monoclinic HfO2(-111), starting from the bare surface, with 2 F put in place of O at 10.7 per nm², recoil ejection of HfF5 from the surface, kick along the outward normal to the group HfF5 as a whole with ligands that it shared with its neighbours, which has 2 Hf-F and 3 F-Hf bonds to the surface and whose Hf lies 1.89 Å below the highest atom, 1.31 nm² cell at 0 K | r2SCAN molecular dynamics (remark: not checked against measurements; may be off, as the trajectory didn't conserve energy well) | outward kinetic energy left to the HfF4 once it has escaped (estimated after a recoil of 8.789 eV): 0.62 eV